crystal & symmetry & case & theory & DOS near E$_{F}$ (about ±0.2 eV) [states/eV per atom] & strain energy per atom [meV atom⁻¹] & mean in-plane stress (negative in compression) [GPa] \\
\hline
Pt3CuAl2 & P3m1 & +3.6% biaxial strain in the (0001) plane & HSE06 & 0.353 & 25.40 & 6.783 \\